[BEEF-vdW on rescaled rev-vdW-DF2 geometries] substitutional Mg on one Si site 3.1 Å below the Si-terminated C54-TiSi2(111) surface, shortest axis a, longest axis c (remark: the same calculation in rev-vdW-DF2 missed its lab check on pure metals; the clean surface is partly reconstructed): E_f(Mg_Si) with respect to solid Mg and Si = 1.23 eV, segregation energy relative to the equivalent site 4.4 Å below the surface (negative if this site is favored) = -0.19 eV
[r²SCAN+rVV10 on rescaled rev-vdW-DF2 geometries] Rh(111) slab with a single Zn-for-Rh substitution at 4.3 Å depth (remark: the same calculation in rev-vdW-DF2 missed its lab check on pure metals; the slab may have a lower magnetic state): E_f(Zn_Rh) with respect to solid Zn and Rh = -0.33 eV
[BEEF-vdW on rescaled rev-vdW-DF2 geometries] Al-doped stepped Ru(10-15) (one dopant atom on the Ru site 2.3 Å below the surface) (remark: the same calculation in rev-vdW-DF2 missed its lab check on pure metals): E_f(Al_Ru) with respect to solid Al and Ru = -1.11 eV, segregation energy relative to the equivalent site 3.9 Å below the surface (negative if this site is favored) = -0.31 eV
[BEEF-vdW on rescaled rev-vdW-DF2 geometries] MoSi2(112) (tetragonal, Si termination) with F on one top-plane Si site, F does not stay on-site when relaxed (remark: the same calculation in rev-vdW-DF2 missed its lab check on pure metals): ΔE for host + HF(g) → host with F replacing one Si + ½ H2(g) + Si(s) = -0.16 eV, segregation energy relative to the equivalent site 4.4 Å below the surface (negative if this site is favored) = -3.71 eV